Task: estimate the HSE06 result for V2GaC (R-3m).
Answer: formation energy per atom -0.56 eV/atom